Simulation summary

crystal	symmetry	system	functional	remark	p-orbital spin population in the atom's PAW sphere [electrons]
monoclinic HfO2	P21/c	La on Hf's site next to interstitial Cu, charge -1, spin 1/2, about C1 symmetry, nucleus: O with 4 Hf at 2.10 to 2.26 Å, 2.88 Å from the atom with the most spin	hybrid DFT (HSE06)	this charge is never the stable one	0.032